At the PBEsol on HSE06 bands level, positive charge carriers (holes) in pyrite-type SnO2 (remark: At their thermal speed the carriers would travel less than 0.5 nm between collisions, so transport in bands, which the calculation assumes, doesn't hold) shows a drift mobility at 300 K of 2.6 cm²/(V s), a weighted mobility at 300 K of 130 cm²/(V s), a diffusion coefficient at 300 K of 0.067 cm²/s, a momentum relaxation time at 300 K of 3.6 fs, an acoustic branches share of resistance to nearest 5 percent of 10 and a conductivity mass at 300 K of 2.5 m_e.

At the r2SCAN+U level, trigonal CoU2O6 [P321, no. 150] (at T = 600 K) shows a frequency below which heat is carried (50%) of 43 cm-1 and a frequency below which heat is carried (90%) of 113 cm-1.